r2SCAN predicts that a near-interface As vacancy at Al₂O₃ on As-terminated GaAs(001) (9.4 Å into the GaAs from interface 1, the upper As-terminated (001) face of GaAs against Al2O3, at a site bonded to 4 Ga) (remark: one site in one model; the defect moves or rebonds away from this site; not converged with the cell's size; the same calculation in HSE06 missed its lab check) has a thermodynamic charge-state transition energy (-1/-3) from the valence band top of GaAs of 0.64 eV. r2SCAN gives an As vacancy in the interfacial region between HfO₂ and the Ga-terminated GaAs(001) substrate (4.7 Å into the GaAs from interface 1, the upper cation-terminated (001) face of GaAs against HfO2, at a site bonded to 4 Ga) (remark: one site in one model; the defect moves or rebonds away from this site; not converged with the cell's size; the same calculation in HSE06 missed its lab check) a thermodynamic charge-state transition energy (-1/-3) from the valence band top of GaAs of 0.73 eV. HSE06 predicts that interstitial H near the pseudomorphic In₀.₅Ga₀.₅P/GaAs(001) interface (0.4 Å into the GaAs from interface 1, bonded to 1 P at charge +1, bonded to 1 Ga at charge -1) (remark: one site in one model; a metastable level; this method missed its lab check) has a thermodynamic charge-state transition energy (+1/0) from the valence band top of GaAs of 1.19 eV, a trap level (+1/0) below E_C of GaAs of 0.06 eV, a thermodynamic charge-state transition energy (+1/0) from the valence band top of In₀.₅Ga₀.₅P of 1.55 eV and a trap level (+1/0) below E_C of In₀.₅Ga₀.₅P of 0.21 eV.